Calculated properties

We ran ωB97M-V//ωB97X-D3(BJ) on the gas-phase proton-transfer reaction Ti(NH₂)₃F + NH₃ → Ti(NH₂)₄ + HF (remark: this method missed its lab check on activation energies; the saddle lies below the separated products) and found that its activation enthalpy at 298 K relative to the separated reactants on the singlet surface is 70.9 kJ/mol.
We ran ωB97M-V//ωB97X-D3(BJ) on the abstraction Al(CH₃CH(CH₃)O)(CH₃)₂ + O → Al(CH₃CH(CH₂)O)(CH₃)₂ + OH in the gas phase (remark: this method missed its lab check on activation energies; the saddle lies below the separated products) and found that its activation enthalpy at 298 K relative to the separated reactants on the triplet surface is -130.1 kJ/mol.
When the formation of Pt(N(CH₃)₂)(CH₃)(CO)₂ and SiH₃CH₃ from Pt(CH₃)₂(CO)₂ and SiH₃N(CH₃)₂ by gas-phase ligand exchange is calculated with r2SCAN-D4//ωB97X-D3(BJ) (remark: not checked against measurements), the activation enthalpy at 298 K relative to the separated reactants on the singlet surface is 172.4 kJ/mol.
We ran PW6B95-D3(BJ)//ωB97X-D3(BJ) on the gas-phase abstraction Ru(cod)(CO)3 + H → Ru(cyclo[CH2CH2CHCHCH2CHCHCH])(CO)3 + H2 (cod: 1,5-cyclooctadiene) (remark: the same calculation in ωB97M-V missed its lab check on activation energies) and found that its enthalpy of activation at 298 K (doublet pathway, from separated reactants) is 1.6 kJ/mol.